| Compound | Case | Method | Remark | E_B, positive when bound, relative to interstitial F 4.1 Å deep in amorphous HfO2, E_F = E_VBM of amorphous InGaZn4O7 [eV] | Binding energy relative to interstitial F 4.1 Å into amorphous HfO2, bound positive, midgap Fermi level of amorphous InGaZn4O7 [eV] |
|---|---|---|---|---|---|
| O vacancy with added F near the amorphous HfO2/amorphous InGaZn4O7 interface | 0.1 angstroms inside the InGaZn4O7 (amorphous) from interface 2 | HSE06 hybrid DFT | one site in one model; a lower structure may be missing; not checked against measurements | 1.20 | 1.20 |